Simulation summary

Calculations on an In atom (neighbours O at 2.10, 2.11, 2.19, 2.26, 2.32 and 2.51 Å; nearest metal Ga at 3.22 Å; 4.41 Å from the defect) at interstitial H (charge 0; as H on metal; nearest metals Zn at 1.7 Å, Zn at 1.8 Å, Ga at 2.9 Å, Zn at 3.4 Å and Zn at 3.5 Å) in amorphous InGaZnO4 (cooled at 3 K/ps) with LAK on r²SCAN geometries (remark: a learned potential made the glass; the isotropic part lacks core polarization; this form is never the stable one in HSE06) yield an A_iso(¹¹⁵In) of -71.3 MHz, a ¹¹⁵In HFCC (smallest-magnitude principal component) of -67.0 MHz, an intermediate-magnitude principal value of the ¹¹⁵In hyperfine tensor of -72.8 MHz and an A_max(¹¹⁵In) (hyperfine principal value of largest magnitude) of -74.1 MHz.
Calculations on an In atom (neighbours O at 2.15, 2.19, 2.21, 2.22, 2.36 and 2.40 Å; nearest metal In at 3.22 Å; 3.24 Å from the defect) at interstitial H (charge 0; as H on metal; nearest metals Zn at 1.7 Å, Zn at 1.9 Å, Zn at 2.5 Å, Zn at 3.1 Å and Zn at 3.1 Å) in a-In-Zn-O (cation ratio In:Zn = 1:1) with LAK on r²SCAN geometries (remark: a learned potential made the glass; the structure isn't a minimum in HSE06; the isotropic part lacks core polarization; this form is never the stable one in HSE06) yield an A_iso(¹¹⁵In) of -26.7 MHz, a ¹¹⁵In HFCC (smallest-magnitude principal component) of -25.9 MHz, an intermediate-magnitude principal value of the ¹¹⁵In hyperfine tensor of -26.6 MHz and an A_max(¹¹⁵In) (hyperfine principal value of largest magnitude) of -27.6 MHz.
Calculations on an In atom (neighbours O at 2.10, 2.13, 2.16, 2.21, 2.23 and 2.36 Å; nearest metal Ga at 3.03 Å; 4.51 Å from the defect) at an O vacancy holding one H (charge 0; as H on metal; the missing O was bonded to 2 Ga and 1 Zn; nearest metals Zn at 2.1 Å, In at 2.1 Å, In at 2.5 Å, Ga at 3.2 Å and Ga at 3.6 Å) in amorphous indium gallium zinc oxide with an atomic ratio of In:Ga:Zn = 2:3:1 with HSE06 on r²SCAN geometries (remark: not checked against measurements; a learned potential made the glass; this method's Ga and In couplings were 30 to 70% too small in two measured radicals; the isotropic part lacks core polarization; this form is never the stable one in HSE06) yield an A_iso(¹¹⁵In) of 81.8 MHz, a ¹¹⁵In HFCC (smallest-magnitude principal component) of 80.2 MHz, an intermediate-magnitude principal value of the ¹¹⁵In hyperfine tensor of 80.8 MHz and an A_max(¹¹⁵In) (hyperfine principal value of largest magnitude) of 84.3 MHz.
Calculations on an In atom (neighbours O at 2.09, 2.12, 2.19, 2.24 and 2.33 Å; H at 2.07 Å; nearest metal Zn at 3.05 Å; 2.07 Å from the defect) at interstitial H (charge 0; as H on metal; nearest metals Zn at 1.7 Å, In at 2.1 Å, Zn at 2.6 Å, In at 2.8 Å and In at 3.0 Å) in amorphous indium gallium zinc oxide with an atomic ratio of In:Ga:Zn = 2:1:1 with LAK on r²SCAN geometries (remark: a learned potential made the glass; the structure isn't a minimum in HSE06; the isotropic part lacks core polarization; this form is never the stable one in HSE06) yield an A_iso(¹¹⁵In) of -99.0 MHz, a ¹¹⁵In HFCC (smallest-magnitude principal component) of -80.0 MHz, an intermediate-magnitude principal value of the ¹¹⁵In hyperfine tensor of -106 MHz and an A_max(¹¹⁵In) (hyperfine principal value of largest magnitude) of -109 MHz.
With LAK on r²SCAN geometries, we obtain for an In atom (neighbours O at 2.04, 2.08, 2.12, 2.20 and 2.24 Å; nearest metal In at 3.02 Å; 3.03 Å from the defect) at interstitial H (charge 0; as H on metal; nearest metals Zn at 1.7 Å, Zn at 1.7 Å, In at 3.0 Å, Ga at 3.3 Å and Zn at 3.7 Å) in amorphous In-Ga-Zn oxide (In:Ga:Zn = 5:1:6) (remark: a learned potential made the glass; the structure isn't a minimum in HSE06; the isotropic part lacks core polarization; this form is never the stable one in HSE06) an A_iso(¹¹⁵In) of -45.2 MHz, a ¹¹⁵In HFCC (smallest-magnitude principal component) of -44.4 MHz, an intermediate-magnitude principal value of the ¹¹⁵In hyperfine tensor of -45.0 MHz and an A_max(¹¹⁵In) (hyperfine principal value of largest magnitude) of -46.1 MHz.
Calculations on an In atom (neighbours O at 2.12, 2.12, 2.34 and 2.35 Å; H at 2.42 Å; nearest metal Zn at 2.84 Å; 1.94 Å from the defect) with the most spin in its sphere at an O vacancy holding one H (charge 0; as H on metal; the missing O was bonded to 1 In and 3 Zn; nearest metals Zn at 1.7 Å, In at 1.9 Å, Zn at 2.1 Å, Zn at 2.6 Å and Zn at 3.5 Å) in amorphous indium gallium zinc oxide with an atomic ratio of In:Ga:Zn = 1:1:2 with HSE06 on r²SCAN geometries (remark: not checked against measurements; a learned potential made the glass; it may ionize in a larger cell; this method's Ga and In couplings were 30 to 70% too small in two measured radicals; the isotropic part lacks core polarization; this form is never the stable one in HSE06) yield an A_iso(¹¹⁵In) of 6465 MHz, a ¹¹⁵In HFCC (smallest-magnitude principal component) of 6387 MHz, an intermediate-magnitude principal value of the ¹¹⁵In hyperfine tensor of 6391 MHz and an A_max(¹¹⁵In) (hyperfine principal value of largest magnitude) of 6617 MHz.
Calculations on an In atom (neighbours O at 2.09, 2.10, 2.13, 2.15, 2.42 and 2.51 Å; nearest metal Ga at 3.09 Å; 2.32 Å from the defect) at an O vacancy (charge +1; the missing O was bonded to 2 In and 2 Ga; nearest metals In at 2.1 Å, Ga at 2.3 Å, In at 2.3 Å, Ga at 2.4 Å and In at 3.0 Å) in amorphous indium gallium zinc oxide with an atomic ratio of In:Ga:Zn = 3:2:1 with r²SCAN (remark: not checked against measurements; a learned potential made the glass; it may ionize in a larger cell; this method's Ga and In couplings were 30 to 70% too small in two measured radicals; the isotropic part lacks core polarization; this form is never the stable one in HSE06) yield an A_iso(¹¹⁵In) of 160 MHz, a ¹¹⁵In HFCC (smallest-magnitude principal component) of 160 MHz, an intermediate-magnitude principal value of the ¹¹⁵In hyperfine tensor of 160 MHz and an A_max(¹¹⁵In) (hyperfine principal value of largest magnitude) of 162 MHz.
Calculations on an In atom (neighbours O at 2.09, 2.12, 2.13, 2.15 and 2.18 Å; nearest metal Zn at 3.03 Å; 6.41 Å from the defect) at an O vacancy holding one H (charge 0; as H on metal; the missing O was bonded to 1 In and 2 Zn; nearest metals Zn at 1.8 Å, Zn at 2.0 Å, In at 2.1 Å, In at 3.2 Å and Zn at 3.3 Å) in amorphous In-Zn oxide (In:Zn = 1:2) with HSE06 on r²SCAN geometries (remark: not checked against measurements; a learned potential made the glass; it may ionize in a larger cell; this method's Ga and In couplings were 30 to 70% too small in two measured radicals; the isotropic part lacks core polarization; this form is never the stable one in HSE06) yield an A_iso(¹¹⁵In) of 131 MHz, a ¹¹⁵In HFCC (smallest-magnitude principal component) of 128 MHz, an intermediate-magnitude principal value of the ¹¹⁵In hyperfine tensor of 129 MHz and an A_max(¹¹⁵In) (hyperfine principal value of largest magnitude) of 136 MHz.
Calculations on an In atom (neighbours O at 2.14, 2.15, 2.18, 2.22 and 2.48 Å; nearest metal Zn at 2.90 Å; 5.97 Å from the defect) at an O vacancy holding one H (charge 0; as H on metal; the missing O was bonded to 3 In and 1 Zn; nearest metals Zn at 1.6 Å, In at 2.1 Å, In at 2.2 Å, In at 3.6 Å and In at 3.6 Å) in amorphous In-Ga-Zn oxide (In:Ga:Zn = 4:1:1) with LAK on r²SCAN geometries (remark: not checked against measurements; a learned potential made the glass; the isotropic part lacks core polarization; this form is never the stable one in HSE06) yield an A_iso(¹¹⁵In) of 395 MHz, a ¹¹⁵In HFCC (smallest-magnitude principal component) of 358 MHz, an intermediate-magnitude principal value of the ¹¹⁵In hyperfine tensor of 359 MHz and an A_max(¹¹⁵In) (hyperfine principal value of largest magnitude) of 469 MHz.
Calculations on an In atom (neighbours O at 2.06, 2.10, 2.31 and 2.32 Å; nearest metal Ga at 3.06 Å; 2.08 Å from the defect) at an O vacancy (charge +1; the missing O was bonded to 2 In and 1 Ga; nearest metals Ga at 1.9 Å, In at 2.1 Å, In at 2.4 Å, Ga at 3.0 Å and Ga at 3.4 Å) in a-In-Ga-O (cation ratio In:Ga = 1:2) with r²SCAN (remark: not checked against measurements; a learned potential made the glass; this method's Ga and In couplings were 30 to 70% too small in two measured radicals; the isotropic part lacks core polarization; this form is never the stable one in HSE06) yield an A_iso(¹¹⁵In) of 1949 MHz, a ¹¹⁵In HFCC (smallest-magnitude principal component) of 1899 MHz, an intermediate-magnitude principal value of the ¹¹⁵In hyperfine tensor of 1903 MHz and an A_max(¹¹⁵In) (hyperfine principal value of largest magnitude) of 2045 MHz.